Calculated properties

Within ωB97X-D3(BJ), gaseous Rh(CH3O)3 is found to have a permanent electric dipole moment (μ) of 3.55 D.

Within B3LYP-D4/C-PCM, the second transition state in the aqueous cleavage of the Si-O bond of Si(OSiH3)(OH)2-OH (a cluster model of SiO2) by OH⁻ (3 further explicit waters, etchant at 1 mol/L, associative path; at this point: Si-O breaks and H transfer) is found to have a r(Si–O_leaving) of 2.357 Å and a magnitude of the imaginary wavenumber of 197 1/cm.

An O atom (neighbours Zn at 1.98 Å (which has 4 O), Ga at 2.00 Å (5 O), Zn at 2.05 Å (4 O), In at 2.28 Å (6 O)) in amorphous mixed oxide of indium, gallium and zinc in the atomic proportions 2:1:3 (sample 6, generated by quenching, no defect introduced) was studied in HSE06 ΔSCF on r²SCAN geometries (remark: not checked against measurements; a learned potential made the glass), where its O 1s core-level shift (CLS) from the mean O binding energy in the pristine film equals 0.39 eV.

A C atom (bonded to 3 Si at 1.79 to 1.80 Å; 2.4 Å from the defect's centre; 1.0 Å into the 4H-SiC from the interface at the Si face (0001) of 4H-SiC) at a Si vacancy with added 2 H (charge -1; spin moment 1 μB; 3.4 Å into the 4H-SiC from the interface at the Si face (0001) of 4H-SiC) in a stack of SiO2 on the polar faces of 4H-SiC was studied in PBEsol ΔSCF on HSE06 geometries (remark: atoms' shifts narrowly missed their lab check; one small model of the interface), where its ΔE_init(C 1s) relative to the mean binding energy inside defect-free 4H-SiC equals -1.54 eV and its C 1s CLS, final-state part (ref. mean line inside defect-free 4H-SiC) equals -0.20 eV.

Within r²SCAN, a Zn atom (neighbours O at 1.96, 1.99, 2.04 and 2.18 Å; nearest metal Ga at 2.85 Å; 5.02 Å from the defect) at an O vacancy (charge +1; the missing O was bonded to 1 In and 2 Ga; nearest metals In at 1.4 Å, Ga at 2.0 Å, Ga at 2.4 Å, In at 3.3 Å and Zn at 3.5 Å) in amorphous mixed oxide of indium, gallium and zinc in the atomic proportions 2:3:1 (remark: a learned potential made the glass; this form is never the stable one in HSE06) is found to have a Ns↑ − Ns↓ in the atom's PAW sphere of 0.002 electrons, a p-projected spin density integrated over the atomic PAW sphere of 0.001 electrons and a nd↑ − nd↓ in the atom's PAW sphere of 0.001 electrons.

the third transition state in the aqueous cleavage of the Si-N bond of Si(NH2)(OH)2-N(SiH3)2 (a cluster model of silicon nitride) by water (helped by NH3) (3 further explicit waters, etchant at 1 mol/L, associative path; at this point: H transfer) was studied in B3LYP-D4/C-PCM, where its r(Si–N_leaving) equals 1.947 Å and its magnitude of the imaginary wavenumber equals 502 1/cm.

Within r²SCAN+rVV10//rev-vdW-DF2, dissociation of adsorbed CH3CCHCCH into CH2CCHCCH* and H* on Al-terminated NiAl(100) (remark: the same calculation in rev-vdW-DF2 missed its lab check) is found to have an intrinsic activation energy of the surface step, from the adsorbed reactant of 0.88 eV.

Within LAK on r²SCAN geometries, a Zn atom (bonded to 5 O; to 4 O without the defect; 3.78 Å from the defect) at interstitial H (charge -1; as a hydroxyl; nearest metals Zn at 2.3 Å, Zn at 2.6 Å, In at 2.7 Å, In at 2.9 Å and In at 2.9 Å) in amorphous mixed oxide of indium, gallium and zinc in the atomic proportions 5:1:6 (remark: such values missed their lab check; a learned potential made the glass; it may ionize in a larger cell; metals trap two of the electrons, and in HSE06 such forms are almost never as stable as charge +1; includes a lasting rearrangement of the glass; the sign means little, as η is near 1) is found to have a zinc-67 quadrupolar coupling C_Q of 18.9 MHz.

Within r²SCAN, an O vacancy holding one H in amorphous Sn-Zn oxide (Sn:Zn = 1:1) (charge +1, with H bonded to Sn at 1.74 Å, and 2.65 Å from the nearest O) (remark: a learned potential made the glass; this method's wavenumbers just missed their lab check) is found to have a wavenumber of the stiffest harmonic H mode of 1753 1/cm and a net charge on H by Bader partitioning of -0.37 e.

An O atom (bonded to 4 In at 2.07 to 2.36 Å) in amorphous oxide of In and Ga in the atomic ratio 3:1 (sample 5, generated by quenching, no defect introduced) was studied in r²SCAN with semicore states (remark: such values missed their lab check; a learned potential made the glass), where its ¹⁷O C_Q equals 2.25 MHz.

gaseous Ga(vinyl)3 (name: trivinylgallium) was studied in binary-encounter-Bethe (BEB) theory on G0W0 levels//ωB97X-D3(BJ) (remark: not checked against measurements), where its electron collisional ionisation rate coefficient in a Maxwellian plasma with kT_e = 2 eV equals 5.7e-16 m³/s, its electron collisional ionisation rate coefficient in a Maxwellian plasma with kT_e = 3 eV equals 4.5e-15 m³/s, its electron collisional ionisation rate coefficient in a Maxwellian plasma with kT_e = 5 eV equals 2.8e-14 m³/s and its electron collisional ionisation rate coefficient in a Maxwellian plasma with kT_e = 10 eV equals 1.4e-13 m³/s.

Within RPBE//r²SCAN+rVV10, the reaction OH(surface) + 1/2 Br2(g) → Br(surface) + 1/2 O2(g) + 1/2 H2(g) on m-ZrO2(001) with 7.5 bridging OH nm⁻², after Br substitution of 0.9 OH nm⁻² (1.07 nm^2 surface supercell) (remark: not checked against measurements) is found to have a ΔEr averaged over coverage from 0 to this value of 1.98 eV.

the breaking of the Si-O bond in a cluster model of SiO2, Si(OSiH3)(OH)2-OH, by H3PO4 with H3O⁺ participation in the aqueous phase (associative reaction path, 1 M etchant as a preformed complex, 3 added explicit waters) was studied in r²SCAN-D4/SMD//B3LYP-D4 (remark: this method missed its lab check; the change with temperature is unreliable), where its log10 of the Eyring rate constant per bond (s⁻¹) at 80 °C and 1 M preassociated etchant equals 1.3 and its log10 of the Eyring rate constant per bond (s⁻¹) at 160 °C and 1 M preassociated etchant equals 1.5.

Within r²SCAN+rVV10, the reaction SiH3* → SiH2* + H* (decomposition of an adsorbed fragment; the group's H moves to a surface N atom that is two bonds from its site, and its Si atom bonds to a surface In atom that is three or more bonds from its site) at two bonded surface atoms (In-H and N-SiH3) on otherwise clean InN(10-10) (1.61 nm² cell) is found to have a zero-point correction to the activation barrier of -0.12 eV.

Within RPBE//rev-vdW-DF2, scission of surface-bound Mo(PF3)6 into surface-bound Mo(PF3)5 and PF3 on Mo(110) predosed with N to 4.6 atoms/nm² (cell cross-section 1.75 nm^2) (remark: the layer rearranges into a higher form than its reference, and a lower one may exist; the search may have missed a lower arrangement of the layer; only an estimate, as no saddle converged; the reactant is unbound in this method, so this means little) is found to have an intrinsic activation energy of the surface step, from the adsorbed reactant of 2.86 eV.

Within LAK on r²SCAN geometries, a Zn atom (bonded to 4 O at 1.92 to 2.04 Å) (the highest in coupling of 3 such) in amorphous In-Ga-Zn oxide (In:Ga:Zn = 5:1:3) (defect-free, quenched sample 5) (remark: such values missed their lab check; a learned potential made the glass) is found to have a zinc-67 quadrupolar coupling C_Q of 33.4 MHz.

Within ωB97X-D3(BJ), the intermediate complex on the reactant side of the transition state for the gas-phase insertion MoO2Cl2 + GeH2 → MoO2(GeH2Cl)Cl (singlet state) is found to have a r(Mo–Cl) of the scissile bond of 2.30 Å, a MBO(Mo–Cl) for the bond broken during the reaction of 1.02, a separation of the molybdenum and germanium atoms between which the reaction forms a bond of 2.75 Å, a Mayer bond index of the Mo-Ge bond that the reaction creates of 0.42, a separation of the germanium and chlorine atoms between which the reaction forms a bond of 3.81 Å and a Mayer bond index of the Ge-Cl bond that the reaction creates of 0.00.

Within r²SCAN, a Ga atom (neighbours O at 1.91, 1.91, 1.99, 2.06 and 2.12 Å; H at 1.88 Å; nearest metal Zn at 2.86 Å; 1.88 Å from the defect) at interstitial H (charge -1; as H on metal; nearest metals In at 1.9 Å, Ga at 1.9 Å, Zn at 2.0 Å, Ga at 3.1 Å and Ga at 3.3 Å) in amorphous In-Ga-Zn oxide (In:Ga:Zn = 1:3:2) (remark: not checked against measurements; a learned potential made the glass; usually not the lowest form at this charge; without the cell's charged background, about 0.2 eV higher per unit of positive charge; with the core hole its sign may differ) is found to have a Ga 1s BE shift (initial state only) vs. mean Ga BE of the defect-free film of -0.06 eV and an initial-state chemical shift of the Ga 1s XPS binding energy from the same atom's defect-free value of -0.33 eV.

An Au-for-Ge substitution in zinc-blende Ge0.5Si0.5 (ordered model, q = +1, n_def = 1×10²⁰ cm⁻³, without phonon-carrier scattering) was studied in r²SCAN + T-matrix and Boltzmann transport (remark: this method missed its lab check on dopants that give free carriers; rough, as its electronic state depends on the k-points; the real, disordered material conducts heat much less well), where its κL reduction at 300 K equals 84 % and its increase in thermal resistivity at 300 K equals 42 m K/kW.

Within HSE, a P-for-Si substitution complexed with a Ga-for-Si substitution in alpha-quartz silica (global-minimum configuration found for each charge state) (remark: not checked against measurements) is found to have a change in defect formation energy at -1.5% volumetric strain under hydrostatic deformation, charge state 0 of 2 meV, a change in defect formation energy at +1.5% volumetric strain under hydrostatic deformation, charge state 0 of 1 meV, an E_form(ε_biax = -2%) − E_form(ε_biax = 0), (001) plane, q = 0 of 9 meV, an E_form(ε_biax = +2%) − E_form(ε_biax = 0), (001) plane, q = 0 of -1 meV, a formation enthalpy change of the defect in charge state 0 with uniaxial loading along [100] to -1% strain, preferred orientation of -26 meV and a formation enthalpy change of the defect in charge state 0 with uniaxial loading along [100] to +1% strain, preferred orientation of -25 meV.

Within r²SCAN, a Ga-for-Al substitution complexed with a C-for-O substitution in corundum (alumina) (q = +2) (remark: such values missed their lab check, which had only other elements) is found to have an Al 2p XPS binding energy shift from the pristine host (initial-state approximation, one atom 2.4 Å away from the defect center) of 0.97 eV, an initial-state Al 2p BE shift vs. pristine bulk (one atom at 2.6 Å from the defect center, lower-valued of 2 distinct environments there) of 0.88 eV, an Al 2p BE shift vs. defect-free bulk in the initial-state approximation (single atom 2.6 Å from the defect centre, higher-valued of 2 environments at this distance) of 0.95 eV and an Al 2p XPS binding energy shift from the pristine host (initial-state approximation, one atom 3.2 Å away from the defect center) of 1.09 eV.

Within LAK ΔSCF on r²SCAN geometries, an O atom (bonded to 1 Si at 1.60 Å and 1 Al at 1.72 Å with an angle of 123°; bonded to the added Al; 4.2 Å into the amorphous SiO2 from the electrode's outer plane) at Al on Si's site (3.0 Å into the amorphous SiO2 from the electrode's outer plane) in a stack of amorphous SiO2 sandwiched between W(110) electrodes with 1.8 additional O atoms/nm² (remark: atoms' shifts narrowly missed their lab check; one small model of the interface; the stack has a lower, rebuilt form; includes a wider rearrangement of the stack; the oxide's binding energies are probably too high) is found to have an O 1s core-electron binding energy (CEBE) from the Fermi level, with one-line calibration to experiment of 531.38 eV.

Within binary-encounter-Bethe (BEB) theory on G0W0 levels//ωB97X-D3(BJ), gaseous PH2Me (name: methylphosphine) (remark: not checked against measurements) is found to have an electron ionization (EI) cross-section peak energy of 64 eV.

the gas-phase ligand-exchange reaction MoH2(O)Cl2 + SiH4 → MoH3(O)Cl + SiH3Cl was studied in PW6B95-D3(BJ) on a saddle from the learned potential OrbMol-v2 (remark: not checked against measurements; DFT didn't confirm this saddle), where its electronic energy of the singlet transition state relative to the separated reactants equals 66.0 kJ mol⁻¹.